| compound | space group | case | theory | remark | result |
|---|---|---|---|---|---|
| CuAu₅ | P3̄m1 | - | DFT-PBEsol | - | average DOS within approximately ±0.2 eV of the Fermi level 0.291 states/eV per atom; orientationally averaged unscreened plasma frequency 8.528 eV; ħω_p,ab 8.814 eV; Drude plasma energy ħω_p along the c axis 7.924 eV; direction-averaged ρλ 8.421 10⁻¹⁶ Ω m²; in-plane ρλ product 7.892 10⁻¹⁶ Ω m² |
| Pt3Ag5 | R-3m | - | DFT-PBEsol | - | lowest zone-center optical phonon frequency (negative if imaginary) 79.69 cm-1; phonon-limited basal-plane resistivity at room temperature 5.372 uOhm cm; phonon-limited resistivity along the c axis at room temperature 5.138 uOhm cm; electron-phonon coupling constant λ 0.158; electron mean free path at room temperature 22.30 nm |
| Y2Pt3PdSi2 | P3m1 | - | PBEsol+DMFT | - | largest persistent d-electron local moment in the paramagnet 0.012 μ_B; largest instantaneous d-shell magnetic moment 0.753 μ_B; m*/m_band 1.002 |
| GaAuSr₄ | P4/mmm | - | DFT-PBEsol | - | electron-phonon resistivity at 300 K 35 uOhm cm |
| Ba₄SiGeS₄Se₄ | Pm | - | DFT-HSE06 | - | theoretical band gap 3.2 eV |
| Ga₅InP₃Sb₃ | P3m1 | -1% biaxial strain in the (11-20) plane | DFT-PBEsol | without LO-TO splitting | highest optical phonon frequency at Γ 355 cm-1 |
| Ti4NbCu3 | P4/mmm | - | DFT-HSE06 | doubtful | cell volume per atom 15 A^3/atom |
| Zr₄N | Cmmm | - | DFT-PBEsol | - | cell volume per atom 19 A^3/atom |
| Al₃InN₃As | P3m1 | - | PET-OMAD-S (machine-learned potential) | without LO-TO splitting | highest optical phonon frequency at Γ 696 cm-1 |
| Ir₃RuSr₈ | Pm3̄m | +2% uniaxial strain along [111] | DFT-r2SCAN | - | cell volume per atom 31 A^3/atom |
| PbZrMgO₅ | P1̄ | - | DFT-PBEsol | - | elastic Debye temperature θD 424.2 K |
| SnMgNa₂Se₄ | I4̄ | at 1 GPa | HISS | - | theoretical min. direct gap 3.054 eV |